## CoAl₃ in No. 136, (100) surface, d_slab = 12.4 Å
DFT-LDA results
remark: doubtful: it includes the strain energy of another functional's geometry
surface energy per unit area: 2.18 J/m^2

## K2HfH6 in P-62m, (10-10) surface, 16.3 Å film
revTPSS results
remark: doubtful: it includes the strain energy of another functional's geometry
surface energy per unit area: 0.40 J/m^2

## CaNi₂Ga₂ in No. 129, (100) surface, d_slab = 4.1 Å
HISS results
remark: doubtful: it includes the strain energy of another functional's geometry
surface energy per unit area: 1.01 J/m^2

## BaPd4Ge4 in I4/m, (001) surface, 9.5 Å film
DFT (PBEsol) results
surface energy per unit area: 0.80 J/m^2

## LaYBi in No. 139, (100) surface, d_slab = 8.9 Å
hybrid DFT (HSE06) results
remark: doubtful: it includes the strain energy of another functional's geometry
surface energy per unit area: 0.85 J/m^2

## TiMnSb in Pnma, (010) surface, 7.6 Å film
PET-OMat-S (machine-learned potential) results
surface energy per unit area: 1.19 J/m^2

## Sc₄PtCu₂Al in No. 166, (112̄0) surface, d_slab = 9.2 Å
hybrid DFT (HSE06) results
remark: doubtful: it includes the strain energy of another functional's geometry
surface energy per unit area: 1.34 J/m^2

## LaRuFeP₂ in No. 119, (100) surface, d_slab = 7.8 Å
DFT (PBEsol) results
surface energy per unit area: 1.81 J/m^2

## MgLaAu₄Zn₂ in No. 166, (101̄0) surface, d_slab = 6.4 Å
vdW-DF-cx results
remark: doubtful: it includes the strain energy of another functional's geometry
surface energy per unit area: 1.21 J/m^2

## Sc₂HfIn₃ in No. 123, (110) surface, d_slab = 8.9 Å
HSE12s results
remark: doubtful: it includes the strain energy of another functional's geometry
surface energy per unit area: 1.13 J/m^2

## Mg2AgInSe4 in Cm, (010) surface, 10.6 Å film
BLYP results
remark: doubtful: it includes the strain energy of another functional's geometry
surface energy per unit area: 0.29 J/m^2

## Zn₂Ge₃O₈ in No. 12, (100) surface, d_slab = 9.6 Å
rigid-ion Morse (force field) results
surface energy per unit area: 0.85 J/m^2